Simulation summary

Crystal & Case & Theory & Remark & log k upper limit (base 10, k in s⁻¹) at 300 °C and 100 Pa N$_{2}$ \\
\hline
gas-phase reaction CH3NNH → CH3NN + H & - & a collision-limit estimate on CCSD(T)//PBE0-D3(BJ) with Lindemann falloff & not checked against measurements & -10.0 \\
gas-phase reaction SiH2I2 → SiH2I + I & - & a collision-limit estimate on ωB97M(2)//PBE0-D3(BJ) with Lindemann falloff & not checked against measurements & -13.3 \\
gas-phase reaction Sc(MeCp)3 → Sc(cyclo[C(CH2)CHCHCHCH])(MeCp) + MeCpH & MeCpH: 1-methylcyclopentadiene & transition-state theory on ωB97M-V//PBE0-D3(BJ) with Lindemann falloff & this method missed its lab check on main-group rates; the saddle lies below the separated products; a bond opens before this saddle, over an unknown barrier & -5.3 \\
the gas-phase reaction BH2OH → BHOH + H & - & a collision-limit estimate on PBE0-D3(BJ) with Lindemann falloff & not checked against measurements & -24.3 \\